Calculated properties

| Formula | Symmetry | Case | Theory | Result |
|---|---|---|---|---|
| In6GaN7 | R3 | +2.4% uniaxial strain along [1-100] | PET-OMat-S (machine-learned potential) | energy relative to the unstrained cell 4.363 meV/atom; uniaxial stress, positive in tension 3.787 GPa |
| RuAl<sub>2</sub> | No. 139 | +1.5% (100) biaxial strain, out-of-plane dimension fixed | SG4 | energy relative to the unstrained cell 7.507 meV/atom; mean in-plane stress, positive in tension 5.811 GPa |